Computed values

Formula & Space group & Functional & Asymmetry parameter η of the S EFG tensor & Modulus of the sulfur nuclear quadrupole coupling e²Qq/h [MHz] & Position of the highest-frequency peak in the sulfur NQR spectrum [MHz] \\
\hline
cubic Sc$_2$InS$_4$ & Fd$\bar{3}$m & r2SCAN & 0.00 & 12.3 & 6.15 \\